Calculated properties

Calculations on a cadmium dopant on a germanium site (Cd_Ge) in tetragonal ordered Ge0.25Si0.75 (space group P-4m2) (chemically ordered alloy) with DD-RSH-CAM (remark: this charge state isn't settled) yield a nearest-neighbour distance dNN of Cd (neighbour: Si), charge +1 of 2.54 Å and an off-center displacement of Cd (charge state +1) of 0.02 Å.

Calculations on the gas-phase dissociative electron attachment e⁻ + NiCl2(OMe2) → NiCl(OMe2) + Cl⁻ with B2GP-PLYP-D3(BJ)//ωB97X-D3(BJ) (remark: not checked against measurements) yield an Eth (thermochemical, 0 K) of -0.68 eV.

With RPBE//r2SCAN+rVV10, we obtain for the reaction Zr* + iPrOH(g) → Zr(OiPr)* + H* (on O) at a top Zr atom (originally bonded to 6 O) on clean (-111) facet of m-ZrO2 (surface area of 1.33 nm² per cell) (remark: not checked against measurements) a reaction energy of ligand uptake of -0.41 eV.

With PBEsol + transition-state theory with r2SCAN vibrations, we obtain for the Si adatom on the Rh/Si-terminated (010) surface of MnP-type RhSi (bulk-terminated surface) (remark: the same calculation in r2SCAN missed its lab check on pure metals' adatoms) a log10 of the defect diffusion coefficient along [100] in cm²/s at 300 °C of -12.5, a log10 of the surface-layer thickness–diffusivity product for mass transport (δD, cm^3 s^-1), 100 °C, along [100], at exact stoichiometry of -30.7, a log10 of the surface-layer thickness–diffusivity product for mass transport (δD, cm^3 s^-1), 300 °C, along [100], at exact stoichiometry of -23.5 and a log10 of the surface-layer thickness–diffusivity product for mass transport (δD, cm^3 s^-1), 400 °C, along [100], at exact stoichiometry of -21.5.

Calculations on a Zn atom (bonded to 4 O at 1.94 to 2.02 Å) (the 3rd highest in coupling of 3 such) in amorphous Ga-Zn oxide (Ga:Zn = 1:2) (defect-free, quenched sample 2) with HSE06 on r2SCAN geometries (remark: such values missed their lab check; a learned potential made the glass) yield a ⁶⁷Zn quadrupole coupling constant (C_Q) of -19.3 MHz.

With RPBE on r2SCAN geometries, we obtain for a tungsten dopant on a molybdenum site (W_Mo) in tetragonal dimolybdenum nitride (space group I41/amd) (remark: not checked against measurements; the host's order may not be its lowest; the perfect host can distort, which makes this less sure; the ideal crystal is unstable in this method; may not be converged with the cell's size) a solution energy of W relative to bulk W and bulk Mo of -0.15 eV.

With r2SCAN+rVV10, we obtain for Au_6 cluster on the clean α-Al2O3(0001) surface (lowest-energy flat-lying configuration) (remark: the flat form isn't level) a minimum intra-cluster Au-Au bond length of 2.61 Å, a shortest adsorbate–O(surface) distance of 2.37 Å, an overall charge state of the cluster from Bader charge analysis of -0.38 e, a μ_spin(cluster), Hirshfeld of 0.0 Bohr magnetons and a cluster adhesion energy referenced to the unrelaxed gas-phase cluster in its supported shape (positive means bound) of 4.26 eV.

Calculations on the surface reaction CHC_ads → CH_ads + C_ads over Mo(111) with harmonic transition-state theory on optB88-vdW//rev-vdW-DF2 (remark: the same calculation in rev-vdW-DF2 missed its lab check on barriers) yield a log10 of the rate constant of the forward reaction in s⁻¹ at 200 °C of 0.3, a log10 of the rate constant of the forward reaction in s⁻¹ at 300 °C of 2.5, a log10 of the rate constant of the forward reaction in s⁻¹ at 400 °C of 4.2 and a log10 of the reverse reaction rate per site in s⁻¹ at unit coverages and 300 °C of 5.6.

With r2SCAN+SOC + Boltzmann transport with a constant mean free path, we obtain for β-LiSn (space group I41/amd) (r2SCAN structure) (remark: the same calculation in r2SCAN missed its lab check) an apparent carrier density 1/(e·abs(⟨RH⟩)) at 295 K of 1.46 ×10²² cm⁻³ and a Hall mobility per nm of mean free path at 295 K of 2.08 cm² V⁻¹ s⁻¹.

Calculations on the reaction Si2H6* → 2 SiH3* on Ir(111) precovered with 7.8 Si per nm² (1.03 nm² cell) with harmonic transition-state theory on r2SCAN+rVV10//rev-vdW-DF2 (remark: the same calculation in rev-vdW-DF2 missed its lab check on clean surfaces' barriers) yield a log10 of the rate constant of the forward reaction in s⁻¹ at 200 °C of 5.0, a log10 of the rate constant of the forward reaction in s⁻¹ at 300 °C of 6.1, a log10 of the rate constant of the forward reaction in s⁻¹ at 400 °C of 6.8, a log10 of the reverse reaction rate per site in s⁻¹ at unit coverages and 300 °C of -7.4 and a log10 of the reactive sticking coefficient at 300 °C of -5.8.

Calculations on the nearest metal to an H on metal at interstitial H (charge -1) in a-In–Ga–Zn–O with cation ratio In:Ga:Zn = 1:1:2 with HSE06 on r2SCAN geometries (remark: such values missed their lab check; a learned potential made the glass; some sites include a lasting rearrangement of the glass; most sites probably have a lower form) yield a ⁶⁷Zn nuclear quadrupole coupling constant C_Q (mean absolute value, 14 sites with Zn in that position) of 24.6 MHz, a minimum magnitude of the ⁶⁷Zn quadrupolar coupling constant C_Q over 14 sites where that atom is Zn of 5.9 MHz, a ⁶⁷Zn C_Q magnitude (max of 14 Zn sites) of 44.4 MHz, a 1σ dispersion in the magnitude of C_Q (e²qQ/h) for ⁶⁷Zn over 14 zinc sites of 10.2 MHz, a size of the quadrupole coupling C_Q of ⁶⁷Zn (mean over the 9 sites where it's bonded to 3 O and 1 H) of 27.5 MHz and a size of the quadrupole coupling C_Q of ⁶⁷Zn (mean over the 4 sites where it's bonded to 4 O and 1 H) of 21.2 MHz.

With ωB97M-V//ωB97X-D3(BJ), we obtain for the gas-phase dissociation CF3CH2CH3⁺ → CF3CH2 + CH3⁺ (parent molecule: 1,1,1-trifluoropropane) (remark: not checked against measurements) a dissociation energy D_0 of 2.23 eV.

Calculations on polar orthorhombic (Pca21) HfO2 with Al on 12.5% of the cation sites and compensating vacancies on 3.12% of the O sites (stress-free, one quasi-random Hf28Al4O62 cell) with HSE (remark: not checked against measurements; a more distorted form of the stress-free polar phase is lower; uncertain, as one strain is very soft) yield a VRH bulk modulus of 155 GPa and a Hill average of the shear modulus, μH of 73 GPa.

With r2SCAN+rVV10, we obtain for single Rh atom on unsupported 1H-phase WS2 monolayer with one W atom removed (remark: not checked against measurements; a trap on the path costs more to leave; leaving the opening costs more) a trans-sheet penetration energy barrier measured from the as-landed position of 0.03 eV.

With HSE06 on r2SCAN geometries, we obtain for a Ga atom (bonded to 4 O; 3.54 Å from the defect) at an O vacancy holding one H (charge -1; as H on metal; the missing O was bonded to 1 Ga and 3 Zn; nearest metals Ga at 1.7 Å, Zn at 2.0 Å, Zn at 2.7 Å, Zn at 3.1 Å and Zn at 3.2 Å) in amorphous In-Ga-Zn oxide (In:Ga:Zn = 1:3:6) (remark: such values missed their lab check; a learned potential made the glass; it may ionize in a larger cell; metals trap two of the electrons, and in HSE06 such forms are almost never as stable as charge +1) a ⁷¹Ga quadrupolar coupling constant C_Q of 10.5 MHz.

With r²SCAN, we obtain for antisite aluminum on the arsenic sublattice (Al_As) in zinc-blende aluminum arsenide (space group F-43m) (lowest-energy configuration for each charge state) (remark: not checked against measurements) a charge-state -1 relaxation volume, Fermi level pinned to the valence band edge of 10.8 Å^3, an Ω_rel for q = -1 with EF at the conduction-band minimum of 13.9 Å^3, a minimum dE_f/dε over defect orientations for biaxial tensile strain in the (001) plane, q = -1, EF at the VBM of -66 meV/%, a largest (most positive) strain derivative of the formation energy among defect orientations, (001) biaxial tension, charge state -1, Fermi level at the valence band maximum of -28 meV/%, a strain derivative of the defect formation energy for uniaxial stress along [110] (tensile strain positive), charge state -1, EF at the VBM, minimum over defect orientations of -33 meV/% and a max ∂E_form/∂ε for [110] uniaxial stress, tension positive, maximum taken over orientations, charge state q = -1, εF = VBM of -14 meV/%.

With r2SCAN+rVV10//rev-vdW-DF2, we obtain for dissociation of adsorbed Ti(CH3)Cl into adsorbed Ti(CH3) and an adsorbed Cl atom on Al-terminated γ-TiAl(110) (remark: this method puts whole depositions too far uphill; the energy of spin polarization is rev-vdW-DF2's; the slab's lower magnetic state isn't used) a reaction energy with each species adsorbed separately of 1.05 eV.

With LAK on r2SCAN geometries, we obtain for a Ga atom (neighbours O at 1.78, 1.85 and 1.87 Å; H at 1.63 Å; nearest metal Zn at 2.87 Å; 1.63 Å from the defect) at an O vacancy holding one H (charge +1; as H on metal; the missing O was bonded to 2 In, 1 Ga and 1 Zn; nearest metals Ga at 1.7 Å, In at 2.4 Å, Zn at 2.6 Å, In at 2.8 Å and Zn at 3.2 Å) in amorphous InGaZnO4 (remark: such values missed their lab check; a learned potential made the glass) a ⁷¹Ga quadrupolar coupling constant C_Q of 10.8 MHz and a ηQ of 0.60.

Calculations on the gas-phase reaction AlBr2 → AlBr + Br with ωB97M-V//PBE0-D3(BJ) (remark: not checked against measurements) yield a bond dissociation enthalpy, ΔH_298 of 207.6 kJ mol⁻¹, a ΔG (298 K, 1 bar) of 177 kJ mol⁻¹, a ΔG (500 K, 1 bar) of 155 kJ mol⁻¹ and a ΔG (700 K, 1 bar) of 134 kJ mol⁻¹.

With r²SCAN, we obtain for O-vacancy defect in a sandwich of Pt(111), amorphous HfO2 and Pt(111) (N = 9.9×10¹³ cm⁻², 2.1 Å from the electrode's outermost plane at interface 1, site with 2 Hf and 1 Pt bonds) (remark: one site in one model; includes a wider rearrangement of the stack; only its sign was checked against measurements) a change in the barrier to electrons at the gate electrode (positive when the effective work function goes up) of -0.28 eV.

Calculations on beryllium at a substitutional site (Be_Ge) in diamond-cubic germanium (space group Fd-3m) (at the measured lattice, charge -2, atom: Ge with 1 Be at 2.24 Å and 3 Ge at 2.46 Å, 2.2 Å from the defect) with HSE06 ΔSCF on r2SCAN geometries (remark: such values missed their lab check; one k-point can split like atoms by about 0.3 eV) yield a Ge 2p BE shift vs. pristine crystal of -0.91 eV.

Calculations on the etch step (*O)3Hf(OH) + HF(g) → (*O)3HfF + H2O(g) (HF replacing OH; Hf in place of the reacting Si atom) on α-cristobalite SiO2(101) with 4.9 single silanols per nm² (1.63 nm² cell) with r2SCAN+rVV10 (remark: this method missed its lab check on barriers; a barrierless path may exist; a higher saddle may lie on the way; the saddle covers only a later part of the step; the saddle covers only part of the step) yield a reverse barrier from the adsorbed products of 0.05 eV.

Calculations on a nitrogen dopant on an oxygen site (N_O) in baddeleyite-type hafnia (-1 charged defect at the triply coordinated oxygen position) with HSE yield a nearest-neighbor N–O distance (2 O atoms) of 2.59 Å and a N–O stretching force constant for the 2 nearest O neighbors of 5.4 eV/Å².

With HSE, we obtain for an O vacancy with added F near the interface of SiO2 on the polar faces of GaN (SiO2/GaN interface #1 (Ga-polar, (0001)), 0.7 Å on the amorphous SiO2 side) (remark: one site in one model) a net magnetic moment (spin only) in charge state -1 of 0.00 Bohr magnetons, a length of the shortest bond formed by the F atom, with Si, charge state -1 of 1.674 Å and an IAO charge of the F atom, charge state -1 of -0.46 e.